Computed values

[DFT (r2SCAN)] hexagonal ordered Sc0.5Ga0.5N (P63mc, no. 186): density ρ = 5.05 g cm⁻³, cohesive energy Ec = 5.34 eV per atom